Computed values

Task: estimate the r²SCAN+rVV10 result for Rb2SrNpS4 (P2/m).
Answer: abs(m_spin) on Np (SOC) 2.80 μB and spin contribution to the total magnetic moment with SOC 2.87 μB per formula unit

Q: What does r²SCAN give for SrCoAuP (P4/nmm)?
A: The abs(m_spin) on Co (SOC) is 0.67 μB.

Q: What does r²SCAN give for LiPaAsO (P4/nmm)?
A: The abs(m_spin) on Pa (SOC) is 0.60 μB and the spin contribution to the total magnetic moment with SOC is 0.85 μB per formula unit.

Q: What does r²SCAN+rVV10 give for TlCuPuSeS2 (P2_1/m)?
A: The abs(m_spin) on Pu (SOC) is 4.04 μB and the spin contribution to the total magnetic moment with SOC is 3.86 μB per formula unit.

Task: estimate the r²SCAN+U+rVV10 result for PbV(OH)2F3 (P-1).
Answer: abs(m_spin) on V (SOC) 1.51 μB

Q: What does r²SCAN give for Co5Ir3 (Cmmm)?
A: The abs(m_spin) on Co (SOC) is 2.13 μB, the abs(m_spin) on Ir (SOC) is 0.75 μB and the spin contribution to the total magnetic moment with SOC is 12.46 μB per formula unit.

Q: What does r²SCAN give for Fe2NiIr (I4/mmm)?
A: The abs(m_spin) on Fe (SOC) is 3.12 μB.

Q: What does r²SCAN+U+rVV10 give for K3TlMn2Cl9 (P-3m1)?
A: The abs(m_spin) on Tl (SOC) is 0.20 μB and the abs(m_spin) on Mn (SOC) is 4.33 μB.

Task: estimate the r²SCAN+U result for BaRhPuO6 (P-31c).
Answer: abs(m_spin) on Pu (SOC) 1.34 μB

Q: What does r²SCAN+U give for Ni2Te3O8 (C2/c)?
A: The abs(m_spin) on Ni (SOC) is 1.69 μB.

Q: What does r²SCAN+rVV10 give for Tl2AgCrS4 (C2/c)?
A: The abs(m_spin) on Cr (SOC) is 1.25 μB and the spin contribution to the total magnetic moment with SOC is 1.00 μB per formula unit.

Task: estimate the r²SCAN+U result for RbCoTeO6 (P312).
Answer: abs(m_spin) on Co (SOC) 1.60 μB and spin contribution to the total magnetic moment with SOC 2.00 μB per formula unit

Q: What does r²SCAN give for Ta3NbFe2 (P4/mmm)?
A: The abs(m_spin) on Fe (SOC) is 1.79 μB.

Task: estimate the r²SCAN result for Tl2CrHf2S6 (C2/m).
Answer: abs(m_spin) on Cr (SOC) 3.32 μB

Task: estimate the r²SCAN result for TlSr2YCu2O7 (Pmm2).
Answer: abs(m_spin) on Cu (SOC) 0.49 μB

Q: What does r²SCAN give for Cr2RuIr5 (Amm2)?
A: The abs(m_spin) on Cr (SOC) is 1.99 μB, the abs(m_spin) on Ru (SOC) is 0.74 μB, the abs(m_spin) on Ir (SOC) is 0.33 μB and the spin contribution to the total magnetic moment with SOC is 1.56 μB per formula unit.